DFT results

Compound, Space group, System, Theory, Remark, Result
rhombohedral Ge3Te4, R-3m, pressurized to 1 GPa, r2SCAN+rVV10, -, volume 26.8 Å³ per atom
monoclinic Be3Cd3SSe5, Cm, -, DFT (PBEsol), -, mean electron effective mass 0.16 electron masses
monoclinic Te4V2Zr, C2/m, -, BEEF-vdW, -, net magnetic moment 0.00 μB per atom
γ-brass Au9In4, -, "ε_biax = +3% in the (001) plane, all other strains zero", r2SCAN meta-GGA, -, mean distance to the nearest neighbour 2.846 Å; shortest distance from In to its first shell of neighbours 2.803 Å; longest distance from In to its first shell of neighbours 3.338 Å
orthorhombic Ir5W, Amm2, -, PET-MAD-S 1.6 (machine-learned potential), -, bulk modulus 274 GPa
C10H10Cl2CdN6O2, P-1, +1.2% biaxial strain in the (001) plane, r2SCAN+D3(BJ), doubtful, mean electron effective mass 4.13 electron masses
rhombohedral AsCl3, R-3, pressurized to 8 GPa, N12, -, computed band gap 3.27 eV
tetragonal MgPtRhSc, P4/nmm, -, DFT (PBEsol), -, density of states within about 0.4 eV of the Fermi level 0.356 states/eV per atom